gaseous SiH3, name: silyl radical; r²SCAN-D4//ωB97X-D3(BJ) (remark: not checked against measurements); vertical ionization potential: 9.08 eV; electron affinity at the fixed neutral geometry: 0.80 eV; VDE (anion): 1.72 eV
antipolar orthorhombic (Pbca) Hf0.5Zr0.5O2 with Ce on 6.25% of the cation sites, clamped to the polar phase's (111) plane at 0% biaxial strain, in its own lowest orientation, one quasi-random Hf15Zr15Ce2O64 cell; r²SCAN+rVV10; Bader charge of Ce (average): 2.41 e; Bader charge of Hf (average): 2.73 e; Bader charge of Zr (average): 2.69 e; Bader charge of O (average): -1.35 e
P42/nmc tetragonal Hf0.5Zr0.5O2, Fe on 12.5% of cation sites, compensating O vacancies on 3.12% of O sites, 0 GPa, Hf14Zr14Fe4O62 quasirandom supercell, single configuration; r²SCAN+rVV10 (remark: the tetragonal cell is distorted, and is tetragonal only on average); mean Z* of Fe: 3.52 e; mean Z* of Hf: 5.26 e; mean Z* of Zr: 5.35 e; mean Z* of O: -2.62 e
vacuum-separated ZrO2 (100) slab containing 3 cation planes and constructed from the non-centrosymmetric orthorhombic structure (space group Pca2_1), polar c axis, bare surfaces; LDA on r²SCAN+rVV10 geometries (remark: not checked against measurements); bulk energy difference ΔE, parent phase minus monoclinic (P21/c) phase: 40.1 meV per cation
dissociation of adsorbed N2H4 into 2 adsorbed NH2 on Mo(110) at a Cp precoverage of 2.3 nm⁻², in-plane cell area 1.75 nm²; r²SCAN+rVV10//rev-vdW-DF2 (remark: the same calculation in rev-vdW-DF2 missed its lab check on clean surfaces' barriers); E_a from the adsorbed reactant: 0.30 eV; activation energy of the reverse reaction from the separately adsorbed products: 3.33 eV
CHCHCCCHCHCC adsorbed on Al/Ir-terminated IrAl(110); optB88-vdW//rev-vdW-DF2 (remark: the same calculation in rev-vdW-DF2 missed its lab check); formation energy w.r.t. CH4(g) + H2(g): 10.27 eV
Si, interstitial Ag atom, charge state +1; r²SCAN + T-matrix (remark: not checked against measurements); resonant frequency of phonon–defect scattering: 2.0 THz
Rh (space group Fm-3m), free-standing 0.67 nm thick (110) film, 5 atomic layers; DFT (r2SCAN) (remark: magnetic here, unlike the bulk, perhaps spuriously; functionals differ widely on its moments); electronic density of states at the Fermi energy, N(E_F): 1.24 states/(eV atom)
a free-standing (110) film of 3 cation layers cut from rock salt (Fm-3m) AlN, bare; PBEsol on r²SCAN+rVV10 geometries (remark: not checked against measurements); energy of the crystal that it was cut from relative to the bulk wurtzite (P63mc) phase: 207.2 meV per cation
amorphous In-Ga-Zn oxide (In:Ga:Zn = 1:1:2), O atom (bonded to 2 In and 1 Ga; 2.47 Å from the defect) at an O vacancy (charge 0; the missing O was bonded to 1 In and 2 Ga; nearest metals Ga at 1.5 Å, Ga at 1.6 Å, In at 2.3 Å, Zn at 3.1 Å and Ga at 3.4 Å); DFT (r2SCAN) (remark: not checked against measurements; a learned potential made the glass; with the core hole its sign may differ); initial-state O 1s core-level shift (CLS) from the mean O binding energy in the defect-free film: -0.20 eV; initial-state contribution to the O 1s binding energy shift, referenced to the same atom with no defect present: 0.19 eV
Y2O3 in its bulk form (space group Ia-3), etch reaction 1/2 Y2O3(s) + 3 HCl(g) + CO(g) → YCl3(CO)(g) + 1.5 H2O(g); HSE06-D3(BJ)//r²SCAN+rVV10 (remark: only r2SCAN+rVV10 has a lab check's verdict); net reaction energy per atom removed: 0.61 eV
rutile GeO2 (space group P42/mnm), Hf on Ge's site, neutral, 1e20 defects/cm³, averaged over directions; PBEsol (partly with r²SCAN force constants) + T-matrix and Boltzmann transport (remark: the same calculation in r2SCAN missed its lab check); lattice thermal conductivity suppression (1 − κ_L/κ_L,0) at 300 K: 27 %; 300 K thermal resistivity rise due to defects: 8.4 m K/kW
interstitial Sn atom in organosilicate glass (SiCOH) with 25% CH2 bridges, 0 charge state, average over supercells; DFT (r2SCAN) (remark: the glass is a bond-switching model); Bader charge of Sn at the highest-energy point of the migration path: 0.57 e; total spin moment at the transition state (TS) of the hop: 0 μB; first-neighbor distance of Sn at the saddle point for migration: 1.91 Å; host strain energy at the saddle point of the hop: 2.98 eV
amorphous In-Ga-Zn oxide (In:Ga:Zn = 4:1:1), O atom (bonded to 3 In; 3.02 Å from the defect) at interstitial H (charge -1; as a hydroxyl; nearest metals In at 2.4 Å, Zn at 2.5 Å, In at 2.5 Å, In at 2.8 Å and In at 2.9 Å); LAK on r²SCAN geometries (remark: such values missed their lab check; a learned potential made the glass; metals trap two of the electrons, and in HSE06 such forms are almost never as stable as charge +1; includes a lasting rearrangement of the glass); ¹⁷O quadrupole coupling constant (C_Q): 2.84 MHz
β-Si3N4 (space group P63/m), Hf on Si's site next to Si on N's site, charge +4, Cs symmetry, local vibrational mode: the highest of 4 found about its light atoms, mainly a stretch of N-Si; DFT (r2SCAN) (remark: further local modes may be missing; may lie within the host's longitudinal optical band); harmonic vibrational frequency shift on substituting ³⁰Si for the defect's ²⁸Si: -4.5 1/cm
a-InGaZnO4 cooled at a rate of 270 × 10¹² K/s, O atom (bonded to 1 Ga and 2 Zn; 3.33 Å from the defect) at an O vacancy holding one H (charge +1; as H on metal; the missing O was bonded to 1 In, 1 Ga and 2 Zn; nearest metals Ga at 1.9 Å, In at 2.2 Å, Zn at 2.3 Å, Zn at 2.5 Å and Zn at 3.6 Å); DFT (r2SCAN) (remark: not checked against measurements; a learned potential made the glass; includes a lasting rearrangement of the glass; without the cell's charged background, about 0.2 eV higher per unit of positive charge; with the core hole its sign may differ); initial-state O 1s core-level shift (CLS) from the mean O binding energy in the defect-free film: -0.23 eV; initial-state contribution to the O 1s binding energy shift, referenced to the same atom with no defect present: -0.15 eV
free-standing (01-11) film of 2 cation layers cut from hexagonal (P-3m1) La2O3, pristine surface, indexed using lattice parameters 3.9, 3.9 and 6.1 Å; PBEsol on r²SCAN+rVV10 geometries (remark: not checked against measurements); surface energy γ (mean of both faces): 0.69 J/m2; energy relative to the bulk hexagonal (P-3m1) phase: 589.2 meV per cation; magnitude of the vacuum-level offset between the two faces: 0.00 eV
the gas-phase dissociative electron attachment e⁻ + SiH3(CF3) → SiH2(CF3) + H⁻; CCSD(T)//ωB97X-D3(BJ) (remark: not checked against measurements); thermochemical threshold E_th(0 K): 3.24 eV
Ga-substituted SiGe (F-43m, 0.926% Ga occupancy on the Ge site, 2.2×10²⁰ cm⁻³), atomically ordered alloy, neutral dopants on a regular lattice, r2SCAN cell of the dopant-free crystal, SOC off; LAK on r²SCAN geometries (remark: the same calculation in HSE06 missed its lab check); theoretical doping-induced change in the separation of the host-like conduction and valence band edges: -0.026 eV
single Mg interstitial in amorphous SiO2 containing one OH group for every six Si atoms, average of the lowest-energy sites of the cells; r²SCAN+rVV10 on r²SCAN geometries (remark: not checked against measurements; the glass is a bond-switching model); (+2/0) level relative to the valence band maximum: 3.29 eV
S at the coincidence interface of Mo(110) with Al-terminated α-Al2O3(0001), one solute atom per 0.77 nm², matched at 11:4 surface cells, rotated by 7.1°, Al2O3 strained by 2.4% and -3.9%; DFT (r2SCAN) (remark: not checked against measurements; an idealized interface, with no sites tried inside the Al2O3; the cell's two interfaces act on each other across the thin layer); free-surface segregation energy of a solute from a substitutional site in bulk Mo to the Mo fracture surface (negative if bound): -4.81 eV
gas-phase dissociation MoCl3(PMe3)2 → MoCl3(PMe3) + PMe3; ωB97M-V//ωB97X-D3(BJ) (remark: not checked against measurements; a ground state's spin is unsure); BDE(0 K): 1.49 eV
gas-phase dissociative ionization e⁻ + GaMe(tBu) → GaMe + tBu⁺ + 2 e⁻; ωB97M-V//ωB97X-D3(BJ) (remark: not checked against measurements); thermochemical threshold E_th(0 K): 7.51 eV
4H-SiC, F–F complex (F_C–F_i), 4H polytype, 0 charge state, C site with 4 Si neighbors at 1.89 Å; DFT (r2SCAN); ⟨q_Bader⟩ over 6 C atoms at 3.2 Å from the defect centre: -2.76 e; q_Bader(Si) for one atom 3.6 Å from the defect center: 2.72 e